Ga on Zr's site next to a vacancy of O in monoclinic ZrO2 (P21/c) (in its lowest form at each charge) was studied in HSE06 (remark: not checked against measurements), where its formation energy change ΔE_form at the VBM for defect charge -1 and a -1.5% hydrostatic change in cell volume equals -22 meV, its formation energy change ΔE_form at the VBM for defect charge -1 and a +1.5% hydrostatic change in cell volume equals 23 meV, its strain-induced shift in formation energy under -2% in-plane biaxial strain on (001), q = -1, E_F = E_VBM equals -102 meV, its strain-induced shift in formation energy under +2% in-plane biaxial strain on (001), q = -1, E_F = E_VBM equals 71 meV, its strain-induced shift in formation energy for charge state q = -1 with E_F at the valence band maximum, uniaxial stress along [100], ε = -1% equals 16 meV and its strain-induced shift in formation energy for charge state q = -1 with E_F at the valence band maximum, uniaxial stress along [100], ε = +1% equals -21 meV.

Within LAK on r²SCAN geometries, a Ga atom (bonded to 4 O and 1 H; to 4 O without the defect; 1.96 Å from the defect) at interstitial H (charge -1; as H on metal; nearest metals Ga at 1.6 Å, Ga at 2.0 Å, Ga at 2.9 Å, In at 3.0 Å and Zn at 3.3 Å) in a-In–Ga–Zn–O with cation ratio In:Ga:Zn = 1:3:6 (remark: such values missed their lab check; a learned potential made the glass; usually not the lowest form at this charge) is found to have a ⁷¹Ga QCC (C_Q) of -15.4 MHz.